Computed values

With r2SCAN, we obtain for a Zn atom (neighbours O at 1.88, 1.93, 1.98 and 2.32 Å; nearest metal In at 2.80 Å; 4.78 Å from the defect) at an O vacancy holding one H (charge 0; as H on metal; the missing O was bonded to 2 In and 2 Zn; nearest metals Zn at 1.7 Å, Zn at 1.7 Å, In at 2.7 Å, Ga at 3.0 Å and In at 3.2 Å) in melt-quenched amorphous InGaZnO4 (quench rate 270 K/ps) (remark: a learned potential made the glass; the structure isn't a minimum in HSE06; it may ionize in a larger cell; this form is never the stable one in HSE06) a local s spin magnetization inside the PAW sphere of 0.000 electrons, a n_p↑ − n_p↓ within the atomic PAW sphere of 0.015 electrons and a d spin density integrated over the atom's PAW sphere of 0.027 electrons.